Computed values

| compound | symmetry | method | remark | energy of formation [eV/atom] |
|---|---|---|---|---|
| tetragonal SrAl2Se4 | I422 | rSCAN | doubtful: it includes the strain energy of another functional's geometry | -1.46 |
| rhombohedral PdPbF6 | R-3 | PET-MAD-S 1.6 (machine-learned potential) | - | -1.92 |
| ZrTi3Te8 | R-3m | LDA | - | -0.73 |
| tetragonal LuSi2NbO8 | I-4m2 | LAK | doubtful: it includes the strain energy of another functional's geometry | -3.18 |
| cubic Zn6HfO8 | Fm-3m | PBEsol | - | -1.72 |
| trigonal InGeS3 | P-31m | rVV10 | - | -0.48 |
| tetragonal LaPtZnAl2 | I4mm | vdW-DF-C09 | - | -0.75 |
| monoclinic TlAlSSe | Pm | r2SCAN+rVV10 | doubtful: it includes the strain energy of another functional's geometry | -0.56 |